## (010) Pb5S2SeTe2 surface (Imm2), 9.3 Å film
revTPSS results
remark: doubtful: it includes the strain energy of another functional's geometry
surface energy γ: 0.21 J/m^2

## SnHfSSe3 (Pm), sheet, 2 layers
r2SCAN+D3(BJ) results
CBM depth below vacuum: 6.16 eV

## (001) Bi2GaIn6 surface (C2/m), 7.9 Å film
r2SCAN+D4+SOC results
work function: 3.78 eV

## Pd2W (Immm)
rVV10 results
DOS near EF (about ±0.4 eV): 0.561 states/eV per atom

## NiYP (P63/mmc), Fe substitutional on Ni, 1 in 12
hybrid DFT (HSE06) results
DOS near EF (about ±0.4 eV): 0.324 states/eV per atom
spin polarisation near the Fermi level: -13.11 %
M_tot per cell: 2.041 μ_B
max. atomic spin moment ms: 2.970 μ_B

## (110) ZnCoY2 surface (P4/mmm), 9.6 Å film
hybrid DFT (HSE06) results
remark: doubtful
work function: 3.31 eV

## InSc4YN6 (Pm), C substitutional on N (next to 1 In, 3 Sc and 2 Y), 1 in 12
DFT (r2SCAN) results
remark: doubtful: the moment doesn't fit the electron count, so bands are partly filled on this k-mesh
M_tot per cell: 0.650 μ_B
max. atomic spin moment ms: 0.273 μ_B

## RhHgF6 (R-3), neutral Hg vacancy defect, 32-atom cell
hybrid DFT (HSE06) results
theoretical widest DOS gap near the Fermi level EF: 1.128 eV
theoretical electronic gap between occupied and empty levels: 0.045 eV
M_tot per cell: 6 μ_B
max. atomic spin moment ms: 0.968 μ_B

## ZnCdO2 (Cm), neutral Cd vacancy defect (site 2 of 4), 32-atom cell
DFT (r2SCAN) results
average nearest-neighbor outward relaxation at the defect site: 0.083 angstrom
maximum atomic displacement in the host lattice: 0.128 angstrom

## (001) TiZrN2 surface (I41/amd), 10.9 Å film
hybrid DFT (HSE06) results
theoretical bandgap energy: 0.00 eV

## cadmium telluride (CdTe), Sn substitutional on Te, 1 in 16
hybrid DFT (HSE06) results
theoretical widest DOS gap near the Fermi level EF: 0.397 eV
M_tot per cell: 2 μ_B
max. atomic spin moment ms: 0.465 μ_B
lab value: undoped CdTe (F-43m): band gap 1.5 eV (bulk)

## SrO, (10-11) film, about 15 Å thick, with S for the outermost O
HSE12 results
CBM depth below vacuum: 4.92 eV

## Ta2N (P-31m), (11-20) surface, 10.5 Å film
N12 results
remark: doubtful: it includes the strain energy of another functional's geometry
surface energy γ: 3.53 J/m^2

## Zr5Ga4 (P63/mcm), Ta substituting for Zr (14-fold site), 1 in 20
r2SCAN-L results
remark: doubtful: it includes the strain energy of another functional's geometry
substitution energy E_sub: 0.53 eV

## (110) Au2PtMg3 surface (P4/mmm), 4.5 Å film
hybrid DFT (HSE06) results
theoretical bandgap energy: 0.00 eV

## BaRh2Sb (R-3m), (11-20) surface, 9.0 Å film
r2SCAN+rVV10+SOC results
work function: 3.40 eV